DFT results

| formula | symmetry | theory | result |
|---|---|---|---|
| Ni5HfAs | No. 123 | r2SCAN | imaginary part of the dielectric constant due to interband transitions at 0.5 eV 33; imaginary part of the dielectric constant due to interband transitions at 0.75 eV 35; imaginary part of the dielectric constant due to interband transitions at 1 eV 34; imaginary part of the dielectric constant due to interband transitions at 1.25 eV 32; imaginary part of the dielectric constant due to interband transitions at 1.5 eV 37; imaginary part of the dielectric constant due to interband transitions at 2 eV 31 |
| Pd3Y4Ge | No. 25 | r2SCAN | imaginary part of the dielectric constant due to interband transitions at 0.5 eV 41; imaginary part of the dielectric constant due to interband transitions at 0.75 eV 32; imaginary part of the dielectric constant due to interband transitions at 1 eV 36; imaginary part of the dielectric constant due to interband transitions at 1.25 eV 27; imaginary part of the dielectric constant due to interband transitions at 1.5 eV 22; imaginary part of the dielectric constant due to interband transitions at 2 eV 13 |
| Al6Y5La | No. 71 | r2SCAN | imaginary part of the dielectric constant due to interband transitions at 3 eV 14; imaginary part of the dielectric constant due to interband transitions at 5 eV 3.6 |
| Nb2Ti2C3 | No. 12 | r2SCAN | imaginary part of the dielectric constant due to interband transitions at 0.5 eV 48; imaginary part of the dielectric constant due to interband transitions at 0.75 eV 33; imaginary part of the dielectric constant due to interband transitions at 1 eV 31; imaginary part of the dielectric constant due to interband transitions at 1.25 eV 29; imaginary part of the dielectric constant due to interband transitions at 1.5 eV 26; imaginary part of the dielectric constant due to interband transitions at 2 eV 18 |
| SrNi2Sb2 | I4/mmm | r2SCAN | imaginary part of the dielectric constant due to interband transitions at 3 eV 8.7; imaginary part of the dielectric constant due to interband transitions at 5 eV 6.5 |
| Ru2VTi3 | No. 123 | r2SCAN | imaginary part of the dielectric constant due to interband transitions at 3 eV 25; imaginary part of the dielectric constant due to interband transitions at 5 eV 12 |
| CuPd4La2Ge3 | No. 115 | r2SCAN | imaginary part of the dielectric constant due to interband transitions at 0.5 eV 76; imaginary part of the dielectric constant due to interband transitions at 0.75 eV 45; imaginary part of the dielectric constant due to interband transitions at 1 eV 22; imaginary part of the dielectric constant due to interband transitions at 1.25 eV 19; imaginary part of the dielectric constant due to interband transitions at 1.5 eV 16; imaginary part of the dielectric constant due to interband transitions at 2 eV 12 |
| Pd6MnW | No. 123 | r2SCAN | imaginary part of the dielectric constant due to interband transitions at 0.5 eV 47; imaginary part of the dielectric constant due to interband transitions at 0.75 eV 43; imaginary part of the dielectric constant due to interband transitions at 1 eV 48; imaginary part of the dielectric constant due to interband transitions at 1.25 eV 51; imaginary part of the dielectric constant due to interband transitions at 1.5 eV 48; imaginary part of the dielectric constant due to interband transitions at 2 eV 39 |
| AgAu2Zn6 | C2/m | r2SCAN | imaginary part of the dielectric constant due to interband transitions at 3 eV 10; imaginary part of the dielectric constant due to interband transitions at 5 eV 3.2 |
| ZnRh5La2B2 | No. 127 | r2SCAN | imaginary part of the dielectric constant due to interband transitions at 0.5 eV 64; imaginary part of the dielectric constant due to interband transitions at 0.75 eV 45; imaginary part of the dielectric constant due to interband transitions at 1 eV 31; imaginary part of the dielectric constant due to interband transitions at 1.25 eV 17; imaginary part of the dielectric constant due to interband transitions at 1.5 eV 14; imaginary part of the dielectric constant due to interband transitions at 2 eV 18 |
| PdCa4 | No. 72 | r2SCAN | imaginary part of the dielectric constant due to interband transitions at 3 eV 1.9; imaginary part of the dielectric constant due to interband transitions at 5 eV 2.9 |
| Ag2MgBa2 | No. 127 | r2SCAN | imaginary part of the dielectric constant due to interband transitions at 0.5 eV 71; imaginary part of the dielectric constant due to interband transitions at 0.75 eV 43; imaginary part of the dielectric constant due to interband transitions at 1 eV 23; imaginary part of the dielectric constant due to interband transitions at 1.25 eV 21; imaginary part of the dielectric constant due to interband transitions at 1.5 eV 17; imaginary part of the dielectric constant due to interband transitions at 2 eV 7.5 |
| Y6Si2Se3S | No. 12 | r2SCAN | imaginary part of the dielectric constant due to interband transitions at 0.5 eV 8.5; imaginary part of the dielectric constant due to interband transitions at 0.75 eV 3.1; imaginary part of the dielectric constant due to interband transitions at 1 eV 2.6; imaginary part of the dielectric constant due to interband transitions at 1.25 eV 4.5; imaginary part of the dielectric constant due to interband transitions at 1.5 eV 7.0; imaginary part of the dielectric constant due to interband transitions at 2 eV 8.2 |
| Fe2Mn2Ti2GeSi | No. 115 | r2SCAN | imaginary part of the dielectric constant due to interband transitions at 0.5 eV 38; imaginary part of the dielectric constant due to interband transitions at 0.75 eV 36; imaginary part of the dielectric constant due to interband transitions at 1 eV 25; imaginary part of the dielectric constant due to interband transitions at 1.25 eV 18; imaginary part of the dielectric constant due to interband transitions at 1.5 eV 18; imaginary part of the dielectric constant due to interband transitions at 2 eV 23 |
| CaLaAuSi3 | Fmmm | r2SCAN | imaginary part of the dielectric constant due to interband transitions at 3 eV 14; imaginary part of the dielectric constant due to interband transitions at 5 eV 7.4 |
| Ru2LaB2 | No. 70 | r2SCAN | imaginary part of the dielectric constant due to interband transitions at 0.5 eV 37; imaginary part of the dielectric constant due to interband transitions at 0.75 eV 33; imaginary part of the dielectric constant due to interband transitions at 1 eV 25; imaginary part of the dielectric constant due to interband transitions at 1.25 eV 20; imaginary part of the dielectric constant due to interband transitions at 1.5 eV 19; imaginary part of the dielectric constant due to interband transitions at 2 eV 23 |
| Rh3Ti2Ca | No. 123 | r2SCAN | imaginary part of the dielectric constant due to interband transitions at 3 eV 20; imaginary part of the dielectric constant due to interband transitions at 5 eV 9.6 |
| Sc2N | R-3m | r2SCAN | imaginary part of the dielectric constant due to interband transitions at 0.5 eV 17; imaginary part of the dielectric constant due to interband transitions at 0.75 eV 20; imaginary part of the dielectric constant due to interband transitions at 1 eV 14; imaginary part of the dielectric constant due to interband transitions at 1.25 eV 19; imaginary part of the dielectric constant due to interband transitions at 1.5 eV 14; imaginary part of the dielectric constant due to interband transitions at 2 eV 7.5 |
| TaCa6O8 | No. 225 | r2SCAN | imaginary part of the dielectric constant due to interband transitions at 3 eV 0.24; imaginary part of the dielectric constant due to interband transitions at 5 eV 0.14 |
| SrRuPdSn2 | P4/nmm | r2SCAN | imaginary part of the dielectric constant due to interband transitions at 3 eV 7.2; imaginary part of the dielectric constant due to interband transitions at 5 eV 7.6 |
| CrLiAsO | No. 51 | r2SCAN | imaginary part of the dielectric constant due to interband transitions at 0.5 eV 4.3; imaginary part of the dielectric constant due to interband transitions at 0.75 eV 9.8; imaginary part of the dielectric constant due to interband transitions at 1 eV 10; imaginary part of the dielectric constant due to interband transitions at 1.25 eV 11; imaginary part of the dielectric constant due to interband transitions at 1.5 eV 8.4; imaginary part of the dielectric constant due to interband transitions at 2 eV 6.6 |
| U2Co2Al | P4/mbm | r2SCAN | imaginary part of the dielectric constant due to interband transitions at 0.5 eV 111; imaginary part of the dielectric constant due to interband transitions at 0.75 eV 65; imaginary part of the dielectric constant due to interband transitions at 1 eV 54; imaginary part of the dielectric constant due to interband transitions at 1.25 eV 39; imaginary part of the dielectric constant due to interband transitions at 1.5 eV 39; imaginary part of the dielectric constant due to interband transitions at 2 eV 33 |
| GaAg2Y3 | No. 123 | r2SCAN | imaginary part of the dielectric constant due to interband transitions at 3 eV 9.9; imaginary part of the dielectric constant due to interband transitions at 5 eV 4.8 |
| Co5MnTi4 | No. 123 | r2SCAN | imaginary part of the dielectric constant due to interband transitions at 0.5 eV 43; imaginary part of the dielectric constant due to interband transitions at 0.75 eV 23; imaginary part of the dielectric constant due to interband transitions at 1 eV 17; imaginary part of the dielectric constant due to interband transitions at 1.25 eV 17; imaginary part of the dielectric constant due to interband transitions at 1.5 eV 18; imaginary part of the dielectric constant due to interband transitions at 2 eV 21 |